Simulation summary

Crystal & Symmetry & Functional & Result & measured \\
\hline
Na3In2As3 & Pmmn, #59 & r2SCAN & calculated VBM–CBM gap 0.09 eV & - \\
SrGaAl & Pnma, #62 & r2SCAN & magnetic moment 0.00 Bohr magnetons per atom & - \\
NaSbSe2 & Fdd2, #43 & HSE06 & calculated smallest direct band-gap energy Eg,dir 1.57 eV; ρ 4.68 g/cc; decomposition energy ΔEd (compound minus competing phases) 14 meV/atom & NaSbSe2 (Fm-3m): band gap = 1.3 eV (298 K, approximate); NaSbSe2 (β, NaCl type, high-temperature modification, Fm-3m): density = 4.68 g/cm³ (directly measured, not X-ray density) \\
SrAgAs & P63/mmc & HSE06 & calculated smallest direct band-gap energy Eg,dir 0.43 eV & - \\